Computed values

With DFT (r2SCAN), we obtain for Pr<sub>2</sub>Fe<sub>2</sub>Si<sub>2</sub>C (C2/m) a nearest neighbours (Fe–C) of 1.81 Å, a nearest neighbours (Fe–Si) of 2.32 Å and a nearest neighbours (Pr–C) of 2.70 Å.
With r2SCAN+rVV10, we obtain for C<sub>13</sub>H<sub>17</sub>NO<sub>4</sub> (P-1) a nearest neighbours (H–N) of 1.02 Å, a nearest neighbours (C–H) of 1.08 Å, a nearest neighbours (C–O) of 1.22 Å and a nearest neighbours (C–C) of 1.39 Å.
Calculations on YbAl2C2 (P-3m1) with DFT (r2SCAN) yield a nearest neighbours (Al–C) of 2.05 Å and a nearest neighbours (Yb–C) of 2.65 Å.
Calculations on Ti6CTe (R-3m) with DFT (r2SCAN) yield a nearest neighbours (Ti–C) of 2.07 Å and a nearest neighbours (Ti–Te) of 2.86 Å.